First-principles data

We ran rev-vdW-DF2 on rhombohedral Sn2Ge3SeTe4 (#160) ((11-20)-plane biaxial strain: -1.6%) and found that its energy relative to the unstrained cell is 3.648 meV/atom and its mean in-plane stress, positive in tension is -1.282 GPa.

When half-Heusler FeVSb (under uniaxial strain of +1% in the [001] direction) is calculated with PET-OMat-S (machine-learned potential), the energy relative to the unstrained cell is 1.141 meV/atom and the uniaxial stress, positive in tension is 2.301 GPa.